First-principles data

[DFT (r2SCAN)] GeS2 [I-42d], +3% biaxial strain in the (001) plane (remark: without LO-TO splitting): ω_max(Γ) = 404 1/cm
[HSE03] NbSc2Si2V [P-4m2] (remark: doubtful): cell volume per atom = 18 Å³/atom
[hybrid DFT (HSE06)] HfPd3Zn2 [P4/mmm]: calculated energy gap = 0.0 eV
[DFT (PBEsol)] β′-MoO3, shear strain of +4.5% between the [010] and [001] directions: strain energy = 4.238 meV atom⁻¹, τ_shear = 2.176 GPa
[DFT (r2SCAN)] F6In2MnZn [Fm-3m]: largest local spin magnetic moment μ_spin = 4.430 μB
[MACE-MPA-0 (machine-learned potential)] Nb2Zn [P4/nmm]: VRH shear modulus G = 37.78 GPa, E_Hill = 103.8 GPa, C11 = 200.3 GPa, C12 = 120.8 GPa, C13 = 100.7 GPa, C33 = 194.4 GPa
[r²SCAN+D4] HNa3O4Se [P-43m] (remark: without LO-TO splitting): ω_max(Γ) = 857 1/cm
[PET-OMat-S (machine-learned potential)] MoInZn2 [P4/mmm] (remark: without LO-TO splitting): ω_max(Γ) = 210 1/cm
[DFT (PBEsol)] La2YO3 [P-3m1], -1.2% biaxial strain in the (0001) plane: density of states N(E) averaged over approximately E_F ± 0.2 eV = 0.460 states/eV per atom, strain energy = 2.617 meV atom⁻¹, average in-plane stress (tensile positive) = -2.255 GPa
[PET-OMAD-S+D3(BJ) (machine-learned potential)] HfS3Se3Sn2 [P3m1] (remark: without LO-TO splitting): ω_max(Γ) = 332 1/cm
[N12] CdHgSeTe [Pm], +1.6% uniaxial strain along [001] (remark: without LO-TO splitting): ω_max(Γ) = 161 1/cm
[BEEF-vdW] Y3PdAg2 [P4/mmm]: density of states N(E) averaged over approximately E_F ± 0.4 eV = 0.816 states/eV per atom
[DFT-LDA] MoV3 [Fm-3m]: cell volume per atom = 13 Å³/atom
[DFT (r2SCAN)] L12 MnNi3 [Pm-3m], +1% [110] uniaxial strain: density of states N(E) averaged over approximately E_F ± 0.2 eV = 0.484 states/eV per atom, average v_F = 4.659 10⁵ m/s, spin polarization P close to the Fermi level = -26.02 %, largest local spin magnetic moment μ_spin = 3.628 μB, strain energy = 0.944 meV atom⁻¹, uniaxial normal stress (compression negative) = 2.604 GPa [experiment: unstrained MnNi3 (Pm-3m): ordered moment 3.2 μB (for Mn, ordered alloy)]
[DFT (r2SCAN)] Al3GaN3P [Amm2], under 1.5 GPa: cell volume per atom = 13 Å³/atom
[DFT (PBEsol)] SeSi2TeTi2 [P4mm] (remark: without LO-TO splitting): ω_max(Γ) = 380 1/cm